Simulation summary

At the MACE-MPA-0+D3(BJ) (machine-learned potential) level, In7BP6As2 in Pm shows a formation energy per atom of -0.08 eV atom⁻¹.
According to DFT (PBE), Cd₈SSe₄Te₃ in P3m1 (+1% biaxial strain in the (0001) plane, other dimensions held) has a ΔE vs. the undeformed cell of 1.346 meV/atom and an average of the two in-plane principal stresses (tension taken as positive) of 0.901 GPa.
At the DFT (PBE) level, IrCo2Ni in P3m1 shows a bare c-axis plasma frequency ωp,c of 3.743 eV, a ρ × λ (directional average) of 7.041 10⁻¹⁶ Ω m², a product of resistivity and electron mean free path in the ab plane of 5.979 10⁻¹⁶ Ω m² and a ρ × λ parallel to the c axis of 10.92 10⁻¹⁶ Ω m².
At the DFT-LDA level, Ti₂Ag intermetallic in I4/mmm (on the lattice of Zr2Ag) shows a mean nearest-neighbour distance of 2.943 Å and an average nearest-neighbor distance at the 12-coordinate Ti site of 3.039 Å.
At the r2SCAN meta-GGA level, NaBe2Ge2 in P4/nmm shows a formation energy per atom of 0.03 eV atom⁻¹.
At the DFT (PBEsol) level, the chromium aluminum boride CrAl₂B₂ in Imm2 shows a formation energy per atom of 0.09 eV atom⁻¹.
At the DFT (PBE) level, SrV₂Rh₂ intermetallic in Fddd shows a net spin moment of 0.00 Bohr magnetons per atom.
According to GFN1-xTB (tight binding), ordered Ga₀.₅Al₀.₅P in P3m1 (+1.2% biaxial strain in the (11-20) plane) has an average volume per atom of 22.3 Å³/atom.